HISS gives rhombohedral Bi2In2S (R-3m, #166) a mean atomic volume of 27.3 Å³/atom.
DFT-PBEsol predicts that monoclinic SrHfNbVO8 (Cm, #8) has a mean atomic volume of 15.9 Å³/atom.
hybrid DFT (HSE06) gives La3AuGa2 (P4/mmm) a mean atomic volume of 27.0 Å³/atom.
DFT-PBEsol gives tetragonal KAg2SbSe4 (I-42m, #121) (biaxially strained by +0.5% in the (100) plane) a mean atomic volume of 28.2 Å³/atom.
DFT (r2SCAN) predicts that orthorhombic TaIr5 (Cmmm, #65) (biaxially strained by +1.5% in the (001) plane) has a mean atomic volume of 14.9 Å³/atom.
PBEsol+D3 predicts that orthorhombic ordered Mg0.75Cd0.25O (Pmmm, #47) (under uniaxial strain of +1.5% in the [100] direction) has a mean atomic volume of 10.5 Å³/atom.
r2SCAN+rVV10+SOC predicts that MoRh2Al (P4/mmm) has a mean atomic volume of 13.7 Å³/atom.
HISS+SOC predicts that hexagonal TaAu2 (P63/mmc, #194) has a mean atomic volume of 17.3 Å³/atom.
hybrid DFT (HSE06) predicts that tetragonal YCuMnGe2 (I-4m2, #119) (under uniaxial strain of -0.75% in the [110] direction) has a mean atomic volume of 17.9 Å³/atom.
DFT (r2SCAN) gives monoclinic AuAsO4 (C2/c, #15) a mean atomic volume of 15.3 Å³/atom.
MS2 gives cubic ZrPtIn (F-43m, #216) a mean atomic volume of 21.6 Å³/atom.
DFT-PBEsol predicts that orthorhombic BaTlSb (Cmc21, #36) has a mean atomic volume of 37.2 Å³/atom.